{"formula": "Ba2ZrNbO6", "sg": "Fm-3m, No. 225", "xc": "r²SCAN", "phonon energy ħω below which 50% of the resistivity ρ(77 K) arises [meV]": 12}
{"formula": "BaGaH5", "sg": "P2_1, No. 4", "case": "electrons", "xc": "r2SCAN with spin–orbit coupling", "maximum power factor per unit relaxation time (PF/τ) at 300 K [×10¹⁰ W/(m K² s)]": 8.8, "maximum power factor per unit relaxation time (PF/τ) at 600 K [×10¹⁰ W/(m K² s)]": 20, "maximum power factor per unit relaxation time (PF/τ) at 900 K [×10¹⁰ W/(m K² s)]": 32}